DFT results

| Crystal | Space group | Case | Functional | Remark | Static dielectric constant κ | observed |
|---|---|---|---|---|---|---|
| wurtz-stannite MgCu2SiSe4 | - | sheared by +4.5% between the [010] and [100] axes | PBEsol | doubtful | 10.4 | - |
| NaLi2AgI4 | #121 | under uniaxial strain of -3% in the [110] direction | r²SCAN | - | 5.0 | - |
| AgMg2AlTe4 | I-42m | at 1.5 GPa | PBEsol | - | 8.9 | - |
| Hg2V2O7 | #12 | - | PBEsol | - | 17.9 | - |
| RbPdO6Br | #149 | - | r²SCAN | - | 8.2 | - |
| Li2AcBSeS3 | #8 | - | r²SCAN | - | 11.2 | - |
| Li2AgSbS4 | I-42m | - | PBEsol | - | 8.9 | - |
| InSbO3 | #160 | at a pressure of 6 GPa | PBEsol | - | 10.9 | - |
| Rb3CO3F | #176 | - | PBEsol | - | 10.0 | - |
| Cs2Li2PtO4 | C2/m | - | PBEsol | doubtful | 13.9 | - |
| AgAlSiS4 | #82 | - | PBEsol | - | 8.1 | - |
| Mg3CdO2S2 | #5 | using the Mg3ZnO2S2 cell parameters | PBEsol | - | 7.8 | - |
| Zn6TiO8 | #225 | under uniaxial strain of +0.75% in the [111] direction | r²SCAN | - | 26.1 | - |
| Sr4H5F3 | #215 | - | PBEsol | - | 8.3 | - |
| TlInCl3 | #146 | (0001)-plane biaxial strain: +1.5% | PBEsol | - | 15.0 | - |
| RbP3 | I4/mcm | - | r²SCAN | - | 7.0 | - |
| CdZn3Te4 | Amm2 | - | r²SCAN | - | 10.7 | - |
| MgCdZn2O4 | #160 | - | r²SCAN | doubtful | 9.1 | - |
| Rb4KH5 | #166 | - | PBEsol | - | 8.4 | - |
| bismuth triselenide | #167 | - | PBEsol | doubtful | 69.9 | Bi2Se3 (R-3m): static permittivity = 113 (in the basal plane) |
| Sr6SeSTe4 | #12 | - | PBEsol | - | 11.9 | - |
| Ca2CO4 | #62 | - | r²SCAN | - | 9.0 | - |
| KMgBO3 | #15 | - | r²SCAN | - | 7.0 | - |
| MgCdZnS3 | #160 | - | r²SCAN | - | 8.1 | - |
| NaPdPS4 | #140 | - | r²SCAN | - | 8.1 | - |
| Ba2LaNbO6 | #148 | (0001)-plane biaxial strain: +1.6% | PBEsol | - | 58.8 | unstrained BaLa0.5Nb0.5O3 (alloy): static permittivity = 45 (ceramic, microwave frequency) |
| Sr3AlO4F | I4/mcm | - | PBEsol | - | 19.6 | - |
| Ca5As5P3 | #8 | - | PBEsol | doubtful | 18.9 | - |
| CuPbAsO4 | P-1 | +1.5% biaxial strain in the (001) plane | r²SCAN | - | 13.6 | - |
| CsKTlTaSe4 | #23 | - | PBEsol | - | 11.5 | - |
| K2SeS | #186 | - | r²SCAN+D3(BJ) | - | 6.1 | - |
| Si2GeO6 | #8 | - | PBEsol | - | 10.3 | - |